DFT results

r²SCAN+rVV10 run on a 2-atom Mg cluster on Pt(111), lowest flat-lying form (remark: the program warned about an electronic state) finished: shortest Mg-Mg distance within the cluster = 3.54 Å, shortest distance to a surface Pt atom = 2.53 Å, net Bader charge on the cluster = 2.77 e, net Hirshfeld spin moment on the cluster = 0.0 μB, adhesion energy against the free cluster frozen in this shape (positive if bound) = 6.59 eV
r²SCAN+rVV10 run on Mg_3/m-HfO2(-111) with 2.3 terminal OH/nm² and 2.3 bridging OH/nm², most stable isomer not lying flat on the surface finished: shortest Mg-Mg distance within the cluster = 3.16 Å, shortest distance to a surface O atom = 2.03 Å, net Bader charge on the cluster = 1.81 e, net Hirshfeld spin moment on the cluster = 0.5 μB, adhesion energy against the free cluster frozen in this shape (positive if bound) = 1.99 eV
r²SCAN+rVV10 run on Mg_2 on TiN(111):F, with F in all sites of the next N layer, most stable isomer not lying flat on the surface (remark: an idealized termination) finished: shortest Mg-Mg distance within the cluster = 2.98 Å, shortest distance to a surface F atom = 2.05 Å, net Hirshfeld spin moment on the cluster = 0.9 μB, adhesion energy against the free cluster frozen in this shape (positive if bound) = 0.88 eV